step with initial state cyclo[CCCCHCHCH]* and final state CCHCHCHCC* on Rh (100)
functional: harmonic transition-state theory on rev-vdW-DF2
remark: this method missed its lab check on barriers
log10(k1/s⁻¹), forward step, T = 200 °C: 6.2
log10(k1/s⁻¹), forward step, T = 300 °C: 7.4
log10(k1/s⁻¹), forward step, T = 400 °C: 8.3
300 °C reverse rate constant, log10(k/s⁻¹): -6.1

Ir(acac)(CO)2* → Ir(acac)(CO)* + CO* on Ir(211) (Si precoverage 2.2 nm⁻²), 1.82 nm² cell, acac: acetylacetonate
functional: harmonic transition-state theory on r2SCAN+rVV10//rev-vdW-DF2
remark: the same calculation in rev-vdW-DF2 missed its lab check on clean surfaces' barriers; may be too fast, as any rise to the separated fragments isn't counted
log10(k1/s⁻¹), forward step, T = 200 °C: 12.8
log10(k1/s⁻¹), forward step, T = 300 °C: 12.9
log10(k1/s⁻¹), forward step, T = 400 °C: 13.0
log10 of the reaction probability per incident gas molecule at 300 °C: 0.0